Calculated properties

DFT-LDA predicts that Ag3AuS2 (space group R32) has an effective mass of electrons of 0.38 m0.

GGA-PBEsol gives pyrochlore bismuth stannate (space group Fd-3m) (-1% equibiaxial strain in (110)) an effective mass of electrons of 0.38 m0.